We ran HISS on C_i in monoclinic hafnium oxide (μ_tot(q = +2) = 0 μB, μ_tot(q = +1) = 1 μB) (remark: such barriers missed their lab check, and real ones can be far lower) and found that its Marcus capture barrier (electron capture at charge +2) is 0.10 eV.
We ran PBE0-D3(BJ)//ωB97X-D3(BJ) on the gas-phase dissociative ionization e⁻ + CF3CF=CHF → CHF=CF⁺ + CF3 + 2 e⁻ (parent molecule: (Z)-1,2,3,3,3-pentafluoropropene) (remark: a ground state's spin is unsure) and found that its thermochemical threshold energy at 0 K is 14.33 eV.
When RuO4 adsorbed on a full inhibitor layer of butanethiol (bound by BuSH → C4H9S* + ½ H2; 5.7 per nm²) on pristine Ru(0001) (supercell area of 1.57 nm²) is calculated with r2SCAN+rVV10 (remark: not checked against measurements; it binds more strongly between the inhibitors; the adsorbed precursor is ionized, so this holds only at about one per cell), the molecular adsorption energy (negative if bound) is -1.23 eV.
We ran B2GP-PLYP-D3(BJ)//ωB97X-D3(BJ) on the gas-phase dissociative ionization e⁻ + Ni(CO)2(NCMe) → Ni(CO)2 + MeCN⁺ + 2 e⁻ (NCMe: acetonitrile) (remark: not checked against measurements) and found that its thermochemical threshold energy at 0 K is 13.42 eV.